compound  system  theory  TS distance between the Ge and Si atoms that become bonded [Å]  TS distance between the H and Si atoms that become bonded [Å]  R(Ge-H) in the transition-state geometry, bond broken [Å]  lower bound on the imaginary frequency of the transition state [cm⁻¹]
clean Si(001)-2×1 with a lateral cell of four dimers  reaction GeH4(g) → GeH3* + H* (dissociative adsorption) at the two atoms of one dimer (bare Si and bare Si), lateral cell area of 1.18 nm²  r2SCAN+rVV10  2.96  1.60  1.81  214